DFT results

## Mg<sub>2</sub>Y in I4<sub>1</sub>/amd, No. 141, (001) face, 6.9 Å thin film
r2SCAN results
average nearest-neighbor distance: 3.120 Å
distance between the top and bottom atomic planes of the slab: 4.381 Å
shortest interatomic distance d<sub>min</sub>: 3.063 Å